When orthorhombic NbRhCo2Ni2 (space group Imm2, #44) is calculated with PBEsol+SOC, the net spin moment is 0.56 μB per atom.
We ran WC on trigonal Co2Al2Si (space group P-3m1, #164) and found that its formation enthalpy is -0.58 eV/atom.
We ran HSE12 on VGe (space group P213) and found that its computed band-gap energy is 0.00 eV.
When monoclinic Zn3PdAg (space group C2/c, #15) (at p = 7.5 GPa) is calculated with r²SCAN (remark: without LO-TO splitting), the highest-frequency Γ mode without LO–TO splitting is 235 1/cm.
We ran r²SCAN+rVV10 on InGa4P3As2 (space group R3m) (+1% uniaxial strain along [11-20]) and found that its mean atomic volume is 22.2 Å^3/atom.
When SiAsS (space group P-1) (-1.2% uniaxial strain along [100]) is calculated with rev-vdW-DF2, the energy relative to the unstrained structure is 0.264 meV/atom and the uniaxial stress σ (positive in tension) is -0.329 GPa.
When AgCuCdGeS4 (space group I-4) is calculated with M06-SX, the computed band-gap energy is 1.83 eV.
When monoclinic Ba3MoO6 (space group C2/m, #12) is calculated with MACE-MPA-0 (machine-learned potential) (remark: without LO-TO splitting), the highest-frequency Γ mode without LO–TO splitting is 715 1/cm.
We ran PET-OMat-S (machine-learned potential) on rhombohedral Pd2PtSe6 (space group R-3, #148) (remark: doubtful: it includes the strain energy of another functional's geometry) and found that its PdSe2–PtSe2 mixing energy (P-3m1 endmembers as reference) is 1.972 meV/atom.
When orthorhombic B5As2Sb3 (space group Imm2, #44) is calculated with GGA-PBEsol, the lowest q = 0 optical phonon frequency ν_opt (minus sign if imaginary) is 102.2 1/cm.
We ran MACE-MPA-0 (machine-learned potential) on orthorhombic Co4GaAlSn2 (space group Pmmm, #47) and found that its lowest q = 0 optical phonon frequency ν_opt (minus sign if imaginary) is 82.66 1/cm.
We ran GGA-PBEsol on orthorhombic Ge5Si2C (space group Cmm2, #35) (at p = 16 GPa) (remark: without LO-TO splitting) and found that its highest-frequency Γ mode without LO–TO splitting is 705 1/cm.
When orthorhombic B3AlSb3As (space group Amm2, #38) (at p = 1.5 GPa) is calculated with HSE, the mean atomic volume is 19.0 Å^3/atom.
We ran HSE on monoclinic lead zirconium oxide (space group Cm, #8) and found that its computed band-gap energy is 3.63 eV.
We ran HSE on trigonal Zr2TiS3Se3 (space group P3m1, #156) and found that its computed minimum direct band gap is 1.052 eV.
When cubic V3CuN (space group Pm-3m, #221) is calculated with HSE, the Hill-averaged Poisson ratio is 0.403, the longitudinal wave velocity of the polycrystalline aggregate is 6.810 km/s, the transverse wave speed cT in a polycrystalline solid is 2.742 km/s and the θD from elastic constants is 410.2 K.